Simulation summary

compound, symmetry, theory, result
Ta2AsTe, "P-6m2, no. 187", r2SCAN meta-GGA, density 12.13 g/cm³; energy above competing phases 285 meV/atom; cohesive energy 5.49 eV/atom; states at Fermi level 0.57 per eV per atom
SrCa2Al2Ge2, Immm, r2SCAN meta-GGA, density 3.36 g/cm³; energy above competing phases -9 meV/atom; cohesive energy 3.60 eV/atom; states at Fermi level 0.25 per eV per atom
NaZnSnAs, "P212121, no. 19", r2SCAN meta-GGA, density 5.01 g/cm³; energy above competing phases 111 meV/atom; cohesive energy 2.46 eV/atom
In5Te6, R-3m, r²SCAN+rVV10, density 6.63 g/cm³; energy above competing phases 29 meV/atom; cohesive energy 2.97 eV/atom; states at Fermi level 0.34 per eV per atom